{"formula": "orthorhombic Sc₃Pt₂Al intermetallic", "sg": "Immm", "case": "(100) face, 5.3 Å film", "xc": "vdW-DF3-opt1", "remark": "doubtful: it includes the strain energy of another functional's geometry", "surface energy [J/m²]": 1.64}
{"formula": "tetragonal RbKCaH₄ (rubidium potassium calcium hydride)", "sg": "I4mm", "case": "(100) face, 11.0 Å film", "xc": "HSE06", "surface energy [J/m²]": 0.27}
{"formula": "hexagonal FeGe", "sg": "P6/mmm", "case": "(10-11) surface, 10.6 Å film", "xc": "PBEsol", "surface energy [J/m²]": 2.16}
{"formula": "tetragonal TiPtNiZn intermetallic", "sg": "I4̄m2", "case": "(100) face, 7.6 Å film", "xc": "LDA", "remark": "doubtful: it includes the strain energy of another functional's geometry", "surface energy [J/m²]": 2.38}
{"formula": "Ba2AuO4", "sg": "I4/mmm", "case": "(001) surface, 6.4 Å film", "xc": "HSE12s", "remark": "doubtful: it includes the strain energy of another functional's geometry", "surface energy [J/m²]": 0.52}
{"formula": "tetragonal LaSc₂Al₃ intermetallic", "sg": "P4/mmm", "case": "(110) face, 12.2 Å film", "xc": "PBEsol", "surface energy [J/m²]": 1.25}
{"formula": "monoclinic WCr₅ intermetallic", "sg": "C2/m", "case": "(100) face, 8.6 Å film", "xc": "HSE06", "remark": "doubtful: it includes the strain energy of another functional's geometry", "surface energy [J/m²]": 3.85}
{"formula": "rhombohedral Ba₄SiGe", "sg": "R3̄m", "case": "(112̄0) face, 13.9 Å film", "xc": "LDA", "remark": "doubtful: it includes the strain energy of another functional's geometry", "surface energy [J/m²]": 0.51}
{"formula": "Ta3NbN4", "sg": "Imm2", "case": "(100) surface, 4.4 Å film", "xc": "PBEsol", "surface energy [J/m²]": 3.43}
{"formula": "tetragonal HfIr₈ intermetallic", "sg": "I4/mmm", "case": "(100) face, 8.2 Å film", "xc": "HSE06", "remark": "doubtful: it includes the strain energy of another functional's geometry", "surface energy [J/m²]": 3.22}
{"formula": "InGaAlSb3", "sg": "Amm2", "case": "(010) surface, 8.7 Å film", "xc": "r2SCAN", "remark": "doubtful: it includes the strain energy of another functional's geometry", "surface energy [J/m²]": 0.40}
{"formula": "trigonal ZnCd₃S₃Te", "sg": "P3m1", "case": "(112̄0) face, 10.3 Å film", "xc": "PBEsol", "surface energy [J/m²]": 0.20}
{"formula": "rhombohedral Cs₂Rb₂HgBi₂ intermetallic", "sg": "R3̄m", "case": "(112̄0) face, 12.7 Å film", "xc": "SevenNet-0 (machine-learned potential)", "surface energy [J/m²]": 0.13}
{"formula": "monoclinic KCN", "sg": "Cc", "case": "(010) face, 4.4 Å film", "xc": "PET-OMAD-S (machine-learned potential)", "surface energy [J/m²]": 0.15}
{"formula": "orthorhombic ZnPb₃STe₃", "sg": "Amm2", "case": "(010) face, 11.8 Å film", "xc": "PET-OMat-S (machine-learned potential)", "surface energy [J/m²]": 0.20}
{"formula": "tetragonal Hf₂FeIn intermetallic", "sg": "P4/mmm", "case": "(110) face, 4.3 Å film", "xc": "HSE06", "remark": "doubtful: it includes the strain energy of another functional's geometry", "surface energy [J/m²]": 1.59}
{"formula": "tetragonal BaIn₂Te₄ (barium indium telluride)", "sg": "P4/nbm", "case": "(100) face, 12.7 Å film", "xc": "PBEsol", "surface energy [J/m²]": 0.23}
{"formula": "cubic NaFr₂AsBr₆", "sg": "Fm3̄m", "case": "(110) face, 7.8 Å film", "xc": "PET-MAD-S 1.6+D3(BJ) (machine-learned potential)", "surface energy [J/m²]": 0.28}
{"formula": "trigonal Y₃Sb₂S", "sg": "P3̄m1", "case": "(112̄0) face, 12.5 Å film", "xc": "HSE12s", "remark": "doubtful: it includes the strain energy of another functional's geometry", "surface energy [J/m²]": 1.01}
{"formula": "orthorhombic ZrPtSi₂ (zirconium platinum silicide)", "sg": "Cmcm", "case": "(001) face, 9.8 Å film", "xc": "MACE-MPA-0 (machine-learned potential)", "surface energy [J/m²]": 1.49}
{"formula": "tetragonal BaRhIrSn₂ intermetallic", "sg": "P4/nmm", "case": "(100) face, 4.6 Å film", "xc": "vdW-DF-cx", "remark": "doubtful: it includes the strain energy of another functional's geometry", "surface energy [J/m²]": 1.07}
{"formula": "Hg2ZnS3", "sg": "Cmc21", "case": "(010) surface, 3.5 Å film", "xc": "r2SCAN+D3(BJ)+SOC", "remark": "doubtful: it includes the strain energy of another functional's geometry", "surface energy [J/m²]": 0.34}
{"formula": "hexagonal TaIrAl intermetallic", "sg": "P6̄2m", "case": "(101̄0) face, 12.8 Å film", "xc": "PET-MAD-S 1.6 (machine-learned potential)", "surface energy [J/m²]": 2.56}
{"formula": "monoclinic LaBiO₃ (lanthanum bismuth oxide)", "sg": "P2₁/c", "case": "(010) face, 6.3 Å film", "xc": "r2SCAN", "surface energy [J/m²]": 0.38}